Simulation summary

* SnAgSr [Imm2]: DFT-r2SCAN states at the Fermi level per eV per atom of its element (Sr 4d) 0.39, states at the Fermi level per eV per atom of its element (Ag 4d) 0.031, states at the Fermi level per eV per atom of its element (Sn 5s) 0.041, states at the Fermi level per eV per atom of its element (Sn 5p) 0.32
* Be2MgCs2S4 [C2/m]: DFT-HSE06 computed band gap 3.80 eV
* SnNi2Zr2Sb [I-42d]: DFT-r2SCAN computed band gap 0.00 eV
* Sn6CuLa2 [Amm2]: DFT-r2SCAN formation energy -0.53 eV/atom
* C7H5N5O3 [Pnma]: r²SCAN+rVV10 mean electron effective mass 1.70 m_e
* FrAsP2O8 [P-3]: DFT-r2SCAN formation energy -2.05 eV/atom
* Ga3ZnNi4Ca2 [P-4m2]: DFT-r2SCAN volume 16.4 Å³/atom
* MoWSe3S [P3m1]: r²SCAN+rVV10 electron density of states mass 0.95 m_e, effective density of conduction states at 300 K 2.3e+19 per cm³, distance to the next conduction band 0.59 eV, hole mass 1.0 m_e, hole density of states mass 0.89 m_e, effective density of valence states at 300 K 2.1e+19 per cm³
* Y2ScPt9 [P4/mmm]: DFT-r2SCAN states at the Fermi level 0.74 per eV per atom
* PtNi2Li3O6 [C2/m]: r²SCAN+U field gradient Vzz (Ni) 0.50 ×10²¹ V/m², field gradient's asymmetry (Ni) 0.22, quadrupole coupling size (Ni) 1.96 MHz, highest NQR line (Ni) 0.987 MHz
* In2ZnSeS3 [P2/m]: r²SCAN with spin–orbit coupling valence spin splitting 0.00 meV, valence spin splitting coefficient α 0.00 eV Å, conduction spin splitting 0.00 meV, conduction spin splitting coefficient α 0.00 eV Å
* V4SbSe8 [I-4m2]: DFT-r2SCAN computed band gap with spin-orbit coupling 0.00 eV
* CaScGe [P4/nmm]: DFT-r2SCAN states at the Fermi level per eV per atom of its element (Ca 3d) 0.081, states at the Fermi level per eV per atom of its element (Sc 3d) 0.26, states at the Fermi level per eV per atom of its element (Ge 4s) 0.00, states at the Fermi level per eV per atom of its element (Ge 4p) 0.036
* Zr2CI2 [P-3m1]: DFT-HSE06 computed band gap with spin-orbit coupling 0.00 eV
* YP5O14 (yttrium pentaphosphate) [P1]: DFT-r2SCAN electron density of states mass 0.55 m_e, effective density of conduction states at 300 K 1e+19 per cm³, distance to the next conduction band 0.55 eV, hole mass 30 m_e, hole density of states mass 13 m_e, effective density of valence states at 300 K 1.1e+21 per cm³
* MnLi4SiO6 [C2]: r²SCAN+U electron mass (along b) 10 m_e, electron mass (along a) 11 m_e